Calculated properties

We ran HSE06 on Rb2SrPb2S4 [C2/m] and found that its theoretical band gap Eg is 1.95 eV.
We ran HSE06 on HfGeS [I4/mmm, No. 139] and found that its theoretical band gap Eg is 0.00 eV.
We ran r²SCAN+U on CePuCl6 [P-6] and found that its theoretical band gap Eg is 1.45 eV.
When C16H13BrN2O4S [P-1] is calculated with HSE06, the theoretical band gap Eg is 2.88 eV.
When Cu2Ru3O8 [C2/m, No. 12] is calculated with r²SCAN+U, the theoretical band gap Eg is 0.13 eV.
When scheelite-type CsTcO4 [I41/a] is calculated with HSE06, the theoretical band gap Eg is 5.07 eV.
When ordered PbZr0.2Ti0.8O3 [Cmm2, No. 35] is calculated with GW (G₀W₀@r²SCAN), the theoretical band gap Eg is 3.61 eV.
We ran r²SCAN on Y4ZrAl5 [P4/mmm, No. 123] and found that its theoretical band gap Eg is 0.00 eV.
When Na2MnNpTe4 [P2/m, No. 10] is calculated with HSE06, the theoretical band gap Eg is 0.00 eV.
We ran HSE06 on FrRhH4 [C2/c, No. 15] and found that its theoretical band gap Eg is 2.22 eV.
When CuScTe2 [P-421m, No. 113] is calculated with HSE06, the theoretical band gap Eg is 0.96 eV.
We ran HSE06 on BaHfSe3 [Cmcm, No. 63] and found that its theoretical band gap Eg is 0.94 eV.